First-principles data

| Formula | Space group | Method | Mixing enthalpy with respect to Pnnm NaHF2 and Pnnm NaHCl2 [meV per atom] |
|---|---|---|---|
| NaHClF | Pmn21 | LDA | 21.53 |